Ga4As3Sb (No. 115)
functional: MS1
cell volume per atom: 24.6 A^3/atom